Relaxed structures from a DFT study of N on O's site near the interface of Al2O3 on Al0.25Ga0.75N(0001)

They can include metastable forms and reference structures, such as a clean host or a free molecule. Learned potentials proposed many of the starting structures, and made any amorphous part.

A periodic cell (Al142Ga112H8N151O157, net moment 1 μB), relaxed in HSE06:
570
Lattice="11.037 11.47 0 -11.92 11.47 0 -0.3357 -0.4538 23.5157" pbc="T T T"
N -8.433 12.356 0.02
N 3.046 12.356 0.018
N -6.349 14.65 0.046
N 5.131 14.65 0.047
N 2.525 4 0.123
N -0.532 4.796 0.12
N -3.64 5.496 0.074
N 0.797 10.092 0.067
N 2.085 15.469 0.121
N -0.974 16.265 0.117
N -4.083 16.966 0.073
N 0.356 21.562 0.067
N 0.353 1.684 0.206
N 4.706 6.292 0.208
N -4.562 8.595 0.19
N 6.915 8.595 0.19
N -0.088 13.153 0.205
N -3.2 13.869 0.158
N 8.279 13.87 0.159
N 4.265 17.761 0.209
N 1.73 7.083 0.286
N -1.442 7.845 0.33
N -7.535 9.33 0.257
N 3.942 9.33 0.256
N -2.368 10.923 0.331
N 9.11 10.923 0.331
N -5.389 11.635 0.324
N 6.089 11.635 0.323
N 1.29 18.553 0.285
N -1.884 19.316 0.329
Al -6.751 12.929 0.731
Al 4.727 12.93 0.73
Ga 1.738 13.65 0.726
Ga -9.741 13.65 0.727
Ga -4.577 15.19 0.69
Ga 6.902 15.19 0.691
Ga -1.006 3.007 0.756
Ga 1.217 5.255 0.808
Ga -1.912 6.001 0.811
Ga -4.944 6.765 0.783
Ga -8.916 10.625 0.762
Ga 2.562 10.625 0.761
Ga -0.527 11.34 0.81
Ga -1.448 14.477 0.754
Ga -7.605 15.936 0.77
Ga 3.875 15.935 0.769
Ga 0.776 16.725 0.805
Ga -2.353 17.471 0.809
Ga -5.387 18.236 0.782
Al 3.041 19.045 0.85
Ga -0.968 22.811 0.81
Al 3.482 7.575 0.85
Ga 0.351 8.354 0.856
Ga -2.817 9.095 0.901
Ga 8.662 9.095 0.9
Al -5.818 9.837 0.865
Al 5.659 9.838 0.864
Al -3.642 12.189 0.884
Al 7.837 12.19 0.885
Ga -0.091 19.824 0.854
N -0.969 2.971 2.709
N 4.309 4.492 2.729
N -4.962 6.8 2.739
N 6.516 6.8 2.738
N 3.392 7.562 2.737
N -8.933 10.67 2.723
N 2.545 10.67 2.723
N -6.755 12.865 2.676
N 4.723 12.865 2.675
N -9.772 13.64 2.703
N 1.707 13.64 2.701
N -1.41 14.441 2.707
N -4.529 15.197 2.689
N 6.95 15.197 2.691
N 3.868 15.961 2.729
N 2.952 19.032 2.736
N 1.234 5.303 2.761
N -1.872 6.014 2.766
N 0.387 8.308 2.797
N -2.76 9.091 2.818
N 8.718 9.092 2.817
N -5.825 9.892 2.751
N 5.653 9.892 2.75
N -0.536 11.371 2.753
N 10.943 11.372 2.753
N -3.684 12.153 2.762
N 7.794 12.154 2.763
N 0.793 16.773 2.759
N -2.314 17.484 2.764
N -0.054 19.779 2.795
Ga 2.544 3.977 3.346
Ga -7.616 9.367 3.348
Ga 3.862 9.367 3.349
Al -5.423 11.654 3.339
Al 6.055 11.654 3.339
Al -8.483 12.402 3.338
Al 2.996 12.402 3.337
Ga -6.288 14.665 3.32
Ga 5.191 14.664 3.321
Ga 2.103 15.446 3.344
Ga 0.36 1.699 3.355
Ga -0.535 4.748 3.382
Ga -3.653 5.504 3.358
Ga 4.746 6.284 3.353
Al 1.676 7.045 3.376
Ga -1.416 7.807 3.383
Ga -4.531 8.58 3.406
Ga 6.947 8.58 3.405
Ga 0.803 10.117 3.399
Ga -2.321 10.89 3.393
Ga 9.158 10.891 3.393
Ga -0.081 13.168 3.354
Ga -3.191 13.947 3.352
Ga 8.288 13.947 3.354
Ga -0.976 16.218 3.379
Ga -4.095 16.974 3.356
Ga 4.306 17.754 3.353
Al 1.236 18.515 3.373
Ga -1.857 19.277 3.381
Ga 0.362 21.588 3.397
N -5.402 11.649 5.241
N 6.077 11.649 5.241
N 0.31 1.723 5.314
N -2.698 2.477 5.314
N 2.542 3.977 5.299
N -0.554 4.707 5.342
N -3.67 5.544 5.313
N -6.686 6.314 5.311
N 4.791 6.315 5.311
N 1.662 7.036 5.276
N -1.446 7.838 5.335
N -7.642 9.388 5.3
N 3.837 9.387 5.3
N -10.655 10.129 5.343
N 0.823 10.127 5.345
N -2.309 10.839 5.346
N 9.17 10.841 5.345
N -8.518 12.368 5.256
N 2.961 12.367 5.256
N -0.131 13.191 5.311
N -3.14 13.946 5.311
N -6.279 14.685 5.279
N 5.201 14.684 5.28
N 2.101 15.445 5.296
N -0.994 16.176 5.339
N -4.112 17.014 5.311
N 1.222 18.506 5.272
N -1.887 19.309 5.332
N -4.493 8.562 5.357
N 6.985 8.563 5.355
Ga 2.094 2.193 5.945
Al -0.977 2.958 5.946
Ga -4.066 3.734 5.916
Ga 4.318 4.507 5.891
Ga 1.221 5.254 5.95
Ga -1.876 6.026 5.921
Al -4.951 6.806 5.909
Al 6.527 6.807 5.907
Ga -8.051 7.582 5.914
Ga 3.427 7.582 5.915
Ga 0.345 8.327 5.936
Al -2.746 9.086 5.93
Al 8.732 9.087 5.927
Ga -5.849 9.869 5.913
Ga 5.63 9.869 5.913
Al -8.929 10.633 5.923
Al 2.549 10.632 5.924
Ga -3.637 12.151 5.923
Ga 7.842 12.151 5.924
Ga -6.747 12.9 5.9
Ga 4.732 12.899 5.9
Ga 1.653 13.662 5.944
Al -1.418 14.426 5.941
Ga -4.508 15.203 5.914
Ga 3.876 15.976 5.889
Ga 0.781 16.724 5.944
Ga -2.318 17.496 5.916
Ga -0.094 19.798 5.931
Ga -0.091 -0.08 5.961
Ga -0.533 11.389 5.962
N 4.271 4.497 7.833
N -4.945 6.807 7.797
N 6.532 6.81 7.795
N -2.725 9.1 7.827
N 8.752 9.103 7.822
N -8.911 10.61 7.825
N 2.567 10.608 7.826
N 3.83 15.966 7.831
N -0.056 -0.049 7.919
N 2.059 2.229 7.924
N -0.979 2.906 7.858
N -4.041 3.701 7.87
N 1.252 5.227 7.927
N -1.86 6.013 7.863
N -8.045 7.623 7.867
N 3.433 7.623 7.869
N 0.349 8.316 7.886
N -5.893 9.878 7.861
N 5.586 9.878 7.862
N -0.499 11.419 7.92
N -3.636 12.176 7.883
N 7.843 12.177 7.884
N -6.76 12.918 7.852
N 4.718 12.916 7.853
N 1.617 13.698 7.923
N -1.421 14.371 7.851
N -4.482 15.17 7.866
N 0.815 16.698 7.918
N -2.3 17.483 7.857
N -0.088 19.788 7.879
Ga -6.72 6.299 8.412
Ga 4.759 6.3 8.414
Ga -4.517 8.619 8.436
Ga 6.963 8.62 8.436
Ga -6.292 14.707 8.439
Ga 5.186 14.706 8.438
Al 0.331 1.691 8.541
Al -2.729 2.45 8.458
Al 2.573 3.972 8.479
Ga -0.571 4.72 8.504
Ga -3.637 5.524 8.466
Ga 1.68 7.054 8.506
Ga -1.42 7.794 8.503
Al -7.621 9.38 8.466
Al 3.858 9.379 8.468
Ga -10.668 10.096 8.534
Ga 0.81 10.095 8.535
Ga -2.284 10.887 8.498
Ga 9.196 10.888 8.497
Ga -5.419 11.664 8.499
Ga 6.06 11.663 8.501
Ga -8.523 12.393 8.509
Ga 2.954 12.393 8.509
Al -0.111 13.16 8.541
Al -3.17 13.92 8.457
Al 2.132 15.441 8.477
Ga -1.007 16.185 8.489
Ga -4.079 16.994 8.457
Ga 1.239 18.523 8.502
Ga -1.859 19.268 8.491
N -2.7 2.473 10.342
N -6.707 6.279 10.333
N 4.772 6.281 10.335
N -3.141 13.943 10.341
N 2.655 3.982 10.391
N -3.666 5.537 10.415
N -4.538 8.699 10.371
N 6.944 8.702 10.373
N -7.623 9.415 10.364
N 3.856 9.415 10.366
N -2.263 10.885 10.447
N 9.219 10.886 10.444
N -6.313 14.742 10.377
N 5.164 14.741 10.376
N 2.213 15.451 10.389
N -1.031 16.16 10.448
N -4.112 17.007 10.403
N -1.849 19.239 10.431
N 0.306 1.685 10.494
N -0.601 4.7 10.475
N 1.695 7.029 10.48
N -1.415 7.761 10.451
N -10.624 10.046 10.501
N 0.852 10.044 10.501
N -5.459 11.677 10.461
N 6.022 11.677 10.465
N -8.55 12.364 10.48
N 2.928 12.363 10.48
N -0.137 13.152 10.494
N 1.255 18.498 10.478
Ga -4.073 3.717 10.916
Ga 1.236 5.201 10.891
Ga -4.512 15.189 10.914
Ga 0.793 16.669 10.886
Al -1.019 2.934 11.041
Al 4.386 4.564 10.986
Ga -4.973 6.867 10.956
Ga 6.51 6.871 10.956
Ga -7.981 7.597 10.968
Ga 3.497 7.598 10.971
Ga -2.73 9.108 10.998
Ga 8.757 9.106 10.994
Al -5.883 9.908 10.984
Al 5.596 9.909 10.989
Ga -6.794 12.985 11.026
Ga 4.684 12.984 11.027
Al -1.46 14.407 11.04
Al 3.943 16.032 10.984
Ga 2.087 2.232 11.065
Ga 0.341 8.256 11.143
Al -8.922 10.603 11.11
Al 2.555 10.602 11.109
Ga -3.637 12.16 11.053
Ga 7.844 12.159 11.054
Ga 1.644 13.702 11.064
Ga -2.363 17.477 11.134
Ga -0.1 19.726 11.137
Ga -1.939 6.012 11.169
Ga -11.976 11.288 11.18
Ga -0.499 11.287 11.181
H -3.611 12.193 12.593
H 7.883 12.193 12.593
O 1.156 4.991 12.721
O -4.873 7.345 12.721
O 6.597 7.352 12.726
O -6.142 9.902 12.725
O 5.33 9.906 12.73
O 6.894 14.838 12.749
O 0.698 16.461 12.718
O -7.598 7.479 12.771
O 3.873 7.478 12.775
O -2.405 8.958 12.82
O -7.176 13.497 12.847
O 4.299 13.49 12.847
O -4.575 14.865 12.757
O -7.183 16.233 12.753
O 4.291 16.229 12.752
O -2.844 20.461 12.823
O -1.072 2.978 12.868
O -8.881 10.79 12.907
O 2.591 10.788 12.906
O -1.512 14.443 12.871
O 1.88 2.429 12.989
O -2.471 6.112 13.005
O 0.238 7.874 13.047
O -0.239 10.725 12.988
O 1.438 13.901 12.989
N -2.89 17.565 12.989
O -0.218 19.34 13.044
O -0.673 22.204 12.989
Al -3.315 7.646 13.555
Al -6.226 14.858 13.628
Al 5.25 14.853 13.627
Al -3.77 19.16 13.561
Al -2.721 2.849 13.748
Al 0.513 3.561 13.667
Al -6.15 8.288 13.69
Al 5.315 8.294 13.696
Al 0.068 15.03 13.668
Al 3.994 6.038 13.8
Al 0.837 6.372 13.786
Al -7.307 10.727 13.829
Al 4.163 10.737 13.836
Al -3.156 14.331 13.758
Al 3.549 17.509 13.796
Al 0.381 17.837 13.788
Al -0.899 9.193 13.943
Al -1.335 20.676 13.944
Al -8.59 13.632 13.983
Al 2.885 13.63 13.983
Al -10.333 11.159 14.192
Al 1.141 11.15 14.188
O -0.365 5.358 14.599
O -3.227 12.747 14.615
O 8.254 12.749 14.624
O -0.813 16.826 14.616
O 1.963 17.639 14.646
O 2.411 6.168 14.652
Al -2.146 5.705 14.794
O -4.507 8.558 14.751
O 6.968 8.566 14.762
O -6.374 11.865 14.814
O 5.11 11.867 14.819
O -7.769 14.999 14.849
O 3.713 14.994 14.847
O -6.372 6.776 14.911
O 5.109 6.781 14.913
O -7.228 9.301 14.864
O 4.244 9.307 14.869
Al -2.611 17.155 14.865
O -2.452 3.955 15.049
O -1.884 7.601 14.988
O -8.819 12.161 14.995
O 2.667 12.152 14.991
O -2.325 19.071 14.99
O 0.444 0.8 15.071
O 0.75 9.646 15.124
O -1.995 10.194 15.112
O 9.486 10.196 15.121
O 0.004 12.267 15.065
O -5.231 14.374 15.084
O 6.255 14.38 15.083
O -2.898 15.399 15.094
O 0.309 21.12 15.123
Al -1.75 11.917 15.256
Al 9.73 11.919 15.264
O 0.841 3.352 15.401
Al -4.871 12.547 15.427
Al 6.609 12.555 15.436
O 0.408 14.819 15.402
O -3.955 5.85 15.531
O -4.41 17.302 15.582
Al -3.463 9.537 15.834
Al 8.017 9.544 15.847
Al -4.965 7.237 16.005
Al 6.511 7.238 16.014
Al -3.973 4.137 16.182
Al -4.434 15.583 16.21
Al -0.12 4.741 16.329
Al -0.547 16.206 16.335
Al 2.356 6.345 16.422
O -4.201 11.005 16.399
O 7.279 11.012 16.41
Al -7.401 12.219 16.353
Al 4.079 12.221 16.356
Al 1.918 17.816 16.418
Al 0.552 1.931 16.561
Al -7.446 9.025 16.553
Al 4.029 9.027 16.558
Al 0.111 13.396 16.557
Al -7.573 15.322 16.594
Al 3.915 15.325 16.589
O -8.963 8.099 16.727
O 2.515 8.097 16.732
O -1.165 1.286 16.784
O -1.732 5.689 16.819
Al 0.988 9.105 16.773
O -1.608 12.756 16.776
O -2.169 17.163 16.826
Al 0.55 20.58 16.773
O 0.741 6.139 16.872
Al -1.833 7.469 16.909
O 0.308 17.603 16.884
Al -2.271 18.945 16.919
O -3.49 8.172 16.978
O -5.761 12.796 17.03
O 5.715 12.803 17.036
O -3.928 19.645 16.983
O -8.101 13.726 17.141
O 3.38 13.731 17.138
O -6.168 7.942 17.221
O 5.31 7.944 17.226
O 5.492 15.882 17.233
O 3.268 5.11 17.292
O -0.673 8.774 17.302
O -7.525 10.656 17.296
O 3.954 10.658 17.3
O -5.998 15.861 17.25
O 2.832 16.581 17.288
O -1.11 20.248 17.307
O -0.204 3.413 17.556
O -0.644 14.879 17.556
O -2.986 3.703 17.668
O -3.429 15.172 17.689
Al -4.75 11.747 17.923
Al 6.726 11.755 17.931
Al -1.866 2.386 17.955
O -10.412 12.798 18.005
O 1.068 12.794 17.998
Al -2.305 13.853 17.954
O -9.915 9.804 18.364
O 1.562 9.802 18.362
Al -2.4 5.244 18.56
O -3.429 12.567 18.644
Al -2.843 16.713 18.568
O 8.047 12.574 18.651
Al -8.657 13.702 18.82
Al 2.826 13.705 18.817
O -1.755 7.112 18.862
Al -6.415 7.583 18.944
Al 5.061 7.584 18.949
O -2.195 18.583 18.865
Al -1.201 9.209 18.976
Al -1.639 20.684 18.981
O -5.577 10.703 19.085
O 5.901 10.705 19.089
Al -10.399 11.385 19.105
Al 1.078 11.383 19.102
Al -6.039 16.012 19.068
Al 5.446 16.015 19.053
O 2.102 3.591 19.22
Al 2.921 5.22 19.248
O -2.797 10.015 19.222
O 8.682 10.018 19.222
Al -7.397 10.567 19.212
Al 4.081 10.569 19.215
O -0.636 10.922 19.185
O 1.663 15.06 19.218
Al 2.483 16.69 19.245
O -1.076 22.396 19.189
Al 0.274 3.364 19.339
O 4.642 5.92 19.307
O -7.741 8.73 19.263
O 3.736 8.731 19.265
Al -0.166 14.832 19.339
O 4.205 17.39 19.303
O 1.679 6.563 19.361
O 1.241 18.033 19.365
O -0.927 2.065 19.485
O -0.839 4.842 19.5
Al 1.938 8.366 19.528
O -8.525 11.992 19.473
O 2.953 11.994 19.472
O -1.367 13.531 19.484
O -7.142 14.66 19.543
O 4.343 14.664 19.534
O -1.279 16.311 19.502
Al 1.499 19.837 19.53
O -3.953 5.117 19.578
Al -2.077 11.86 19.568
Al 9.402 11.864 19.57
O -4.399 16.593 19.584
Al -0.19 6.572 19.695
Al -4.374 9.603 19.73
Al 7.106 9.605 19.73
Al -0.627 18.042 19.696
O -4.994 8.015 19.813
O 6.484 8.017 19.814
O 0.112 8.427 19.958
O -0.326 19.898 19.96
O -10.34 11.121 21.022
O 1.138 11.122 21.02
O 0.539 3.528 21.222
O 3.037 5.038 21.178
O -7.501 10.527 21.192
O 3.976 10.528 21.192
O -5.215 13.474 21.231
O 6.265 13.473 21.23
O 0.1 14.998 21.221
O 2.599 16.507 21.176
O -9.436 8.587 21.349
O 2.04 8.587 21.347
O -2.64 11.996 21.293
O 8.84 11.997 21.295
O -8.526 13.668 21.433
O 2.958 13.67 21.43
Al -6.705 14.323 21.426
Al 4.776 14.326 21.423
O -6.137 16.149 21.425
O 5.343 16.149 21.428
O -2.553 3.766 21.482
Al -3.897 5.043 21.518
O -0.675 6.286 21.459
O -4.252 9.673 21.5
O 7.228 9.674 21.5
Al 2.735 11.843 21.55
O -2.994 15.236 21.481
Al -4.34 16.514 21.52
O -1.115 17.756 21.459
O -3.471 6.841 21.61
O -6.665 7.556 21.604
O 4.813 7.557 21.603
O -1.463 9.195 21.629
Al 0.468 9.518 21.632
Al -8.743 11.841 21.552
O -3.912 18.313 21.611
O -1.904 20.666 21.627
Al 0.028 20.987 21.633
Al -0.895 4.464 21.717
Al -1.336 15.934 21.714
Al 2.232 3.554 21.753
Al -4.864 7.991 21.76
Al 6.615 7.992 21.76
Al -3.598 13.508 21.778
Al 7.881 13.508 21.779
Al 1.793 15.024 21.752
Al 4.459 5.811 21.857
Al -7.815 8.921 21.906
Al 3.661 8.921 21.905
Al 4.019 17.281 21.857
Al -1.86 7.458 22.019
Al -2.74 10.393 22.027
Al 8.74 10.394 22.027
Al -2.301 18.928 22.018
H 0.011 1.209 22.703
H -0.431 12.677 22.702
H 1.365 6.652 22.783
H -5.697 11.161 22.815
H 5.782 11.161 22.815
H 0.924 18.123 22.782
